When Cd₂HgMgTe₄ (space group I4̄) is calculated with DFT-LDA, the formation energy is -0.37 eV per atom.
When Al₂Bi₂Cl₈Cu₂S₃ (space group P6₃/m) is calculated with PBE+D3 (remark: doubtful: it includes the strain energy of another functional's geometry), the formation energy is -1.08 eV per atom.